| Formula | Space group | System | Theory | Remark | Highest zone-center phonon [cm⁻¹] |
|---|---|---|---|---|---|
| HfTiNS | P-3m1, trigonal | - | DFT-PBEsol | without LO-TO splitting | 571 |
| Ba₂AuO₂Br | R-3m, rhombohedral | - | DFT-PBEsol | without LO-TO splitting | 589 |
| Hf3BN2 | Immm | -1.5% biaxial strain in the (001) plane | CHGNet 0.3.0 (machine-learned potential) | without LO-TO splitting | 605 |
| KAl₂NbO₆ | C2/m, monoclinic | - | MACE-MPA-0 (machine-learned potential) | without LO-TO splitting | 867 |
| In₂Ga₃AlAs₆ | P3m1, trigonal | - | DFT (r2SCAN) | without LO-TO splitting | 369 |
| MgZn₃Se₃Te | Pmm2, orthorhombic | - | DFT-PBEsol | without LO-TO splitting | 314 |
| Nb₃AlCN | P-3m1, trigonal | - | PET-OMAD-S (machine-learned potential) | without LO-TO splitting | 628 |
| Mg₂Co₃In | Cmmm, orthorhombic | fixed Mg₂Rh₃In cell | DFT-PBEsol | doubtful; without LO-TO splitting | 282 |